Cu3Nb4O11 (R-3c, #167) by DFT (r2SCAN) (remark: the magnetic order is undecided) → maximum magnetic moment on an individual atom 0.20 μB, magnetization 0.05 T, abs((N_↑ − N_↓)/(N_↑ + N_↓)) at E_F 51 %, E(lowest non-FM order) − E(FM) 3 meV per magnetic atom